CaHfNi2C2 in P-4m2, neutral Hf vacancy, 24-atom cell by r2SCAN meta-GGA -> average DOS within approximately ±0.4 eV of the Fermi level 0.413 states/eV per atom
trigonal silver zinc tin oxide Ag₂ZnSnO₄ in P3̄m1, No. 164, Mg_{Ag}, 25% Mg by PW91 (remark: doubtful: the average over energy may be far from the value at the Fermi level itself, and can even change the other way) -> average DOS within approximately ±0.4 eV of the Fermi level 0.473 states/eV per atom
trigonal AlGaNAs in P3m1, No. 156, Ge_{Al} (4-fold site), 25% Ge by r2SCAN meta-GGA -> average DOS within approximately ±0.4 eV of the Fermi level 0.186 states/eV per atom
orthorhombic molybdenum platinum silicide MoPt₂Si₃ in Pmc2₁, No. 26, Pd_{Pt} (5-fold site), 12.5% Pd by GGA-PBE -> average DOS within approximately ±0.4 eV of the Fermi level 0.220 states/eV per atom
rhombohedral CdMg₄SeTe₄ in R3̄m, No. 166, Bi_{Te} (next to 3 Cd and 3 Mg), 1 in 12 by DFT-LDA -> average DOS within approximately ±0.4 eV of the Fermi level 0.201 states/eV per atom
cubic sodium zinc hydride NaZnH₃ in Pm3̄m, No. 221, Cd_{Na}, 1 in 8 by GGA-PBEsol -> average DOS within approximately ±0.4 eV of the Fermi level 0.110 states/eV per atom
monoclinic ordered W₀.₅Mo₀.₅Si₂ in P2₁/m, No. 11, Bi_{Si} (next to 3 Mo, 5 Si and 2 W), 12.5% Bi by DFT-LDA -> average DOS within approximately ±0.4 eV of the Fermi level 0.253 states/eV per atom
hcp Ti, Zr_{Ti}, 1 in 36 by r2SCAN meta-GGA -> average DOS within approximately ±0.4 eV of the Fermi level 1.076 states/eV per atom
monoclinic intermetallic NiAuIn₂ in C2/m, No. 12, Pt_{Ni} (next to 2 Au, 6 In and 2 Ni), 16.7% Pt by r2SCAN meta-GGA -> average DOS within approximately ±0.4 eV of the Fermi level 0.379 states/eV per atom
orthorhombic Hf₄CN in Cmmm, No. 65, Hf-site vanadium (next to 1 C and 2 N), 12.5% V by BLYP -> average DOS within approximately ±0.4 eV of the Fermi level 0.507 states/eV per atom
Ni2Pd2GeSi3 in Pm by r2SCAN meta-GGA -> average DOS within approximately ±0.4 eV of the Fermi level 0.273 states/eV per atom
cubic Si₄GeC₃ in P4̄3m, No. 215, Al_{Si}, 25% Al by SCAN (remark: doubtful: the average over energy may be far from the value at the Fermi level itself, and can even change the other way) -> average DOS within approximately ±0.4 eV of the Fermi level 0.207 states/eV per atom
L10 MnPd by GGA-PBE -> average DOS within approximately ±0.4 eV of the Fermi level 0.466 states/eV per atom, largest on-site spin moment 3.828 μB; vs observed: MnPd (CuAuI type, P4/mmm): ordered moment 4.4 μB (for Mn, 298 K, neutron diffraction)
trigonal TaMo₃CN₃ in P3m1, No. 156 by r2SCAN meta-GGA -> average DOS within approximately ±0.4 eV of the Fermi level 0.321 states/eV per atom
tetragonal ScVSi₂S₂ in P4mm, No. 99 by GGA-PBEsol -> average DOS within approximately ±0.4 eV of the Fermi level 0.454 states/eV per atom
monoclinic hafnium cobalt nickel silicide HfCoNiSi₂ in C2/m, No. 12 by DFT-LDA -> average DOS within approximately ±0.4 eV of the Fermi level 0.626 states/eV per atom
orthorhombic palladium platinum germanide PdPtGe₂ in Pmn2₁, No. 31 by GGA-PBE -> average DOS within approximately ±0.4 eV of the Fermi level 0.275 states/eV per atom
HfZr4Nb2N7 in C2/m by TPSS -> average DOS within approximately ±0.4 eV of the Fermi level 0.334 states/eV per atom
Li4Rh2HgSi in R3m, In substituting for Si, 1 in 4 by DFT-LDA -> average DOS within approximately ±0.4 eV of the Fermi level 0.365 states/eV per atom
hexagonal manganese boride MnB₂ in P6/mmm, No. 191, Co_{Mn}, 1 in 8 by GGA-PBE (remark: not the ground state) -> average DOS within approximately ±0.4 eV of the Fermi level 0.427 states/eV per atom, spin polarisation in the vicinity of the Fermi level -9.21 %, total spin magnetic moment of the cell 11.81 μB, largest on-site spin moment 1.915 μB
orthorhombic hafnium zirconium nitride HfZr₅N₆ in Pmmm, No. 47, O_{N} (site 4 of 4), 1 in 12 by GGA-PBE -> average DOS within approximately ±0.4 eV of the Fermi level 0.323 states/eV per atom
rhombohedral hafnium carbide Hf₈C₅ in R3̄m, No. 166 by r2SCAN meta-GGA -> average DOS within approximately ±0.4 eV of the Fermi level 0.361 states/eV per atom
orthorhombic hafnium tantalum niobium carbide HfTaNbC₃ in Imm2, No. 44, Hf_{Ta}×, 30-atom cell by r2SCAN meta-GGA -> average DOS within approximately ±0.4 eV of the Fermi level 0.269 states/eV per atom
hexagonal barium titanium telluride BaTiTe₃ in P6₃/mmc, No. 194 by revPBE -> average DOS within approximately ±0.4 eV of the Fermi level 0.466 states/eV per atom
NaCl-type LaTe by rSCAN -> average DOS within approximately ±0.4 eV of the Fermi level 0.677 states/eV per atom
hexagonal YMn₆SnSi₃Ge₂ in P6̄m2, No. 187 by PW91 -> average DOS within approximately ±0.4 eV of the Fermi level 0.561 states/eV per atom, spin polarisation in the vicinity of the Fermi level 9.27 %, largest on-site spin moment 2.019 μB
orthorhombic tantalum tungsten molybdenum selenide TaW₂MoSe₈ in Pmm2, No. 25, Vac_{W}× (site 1 of 2), 24-atom cell by GGA-PBE -> average DOS within approximately ±0.4 eV of the Fermi level 0.256 states/eV per atom
trigonal TaSnS₂Se₂ in P3m1, No. 156, Cl_{Se} (next to 3 Ta), 25% Cl by rev-vdW-DF2 -> average DOS within approximately ±0.4 eV of the Fermi level 0.375 states/eV per atom
fcc Al, Vac_{Al}×, 27-atom cell by AM05 (remark: doubtful: the k-mesh, or the interpolation on it, may be too coarse) -> average DOS within approximately ±0.4 eV of the Fermi level 0.364 states/eV per atom
cubic ordered Sn₀.₅Ge₀.₅ in F4̄3m, No. 216, P_{Ge}, 25% P by GGA-PBEsol (remark: doubtful) -> average DOS within approximately ±0.4 eV of the Fermi level 0.291 states/eV per atom
Pd2Pt2Al3Ge in P1 by PW91 -> average DOS within approximately ±0.4 eV of the Fermi level 0.227 states/eV per atom
cubic intermetallic Ru₂CoSn in Fm3̄m, No. 225, Ru_{Sn}×, 32-atom cell by GGA-PBEsol -> average DOS within approximately ±0.4 eV of the Fermi level 1.393 states/eV per atom, spin polarisation in the vicinity of the Fermi level -21.19 %, total spin magnetic moment of the cell 17.57 μB, largest on-site spin moment 1.613 μB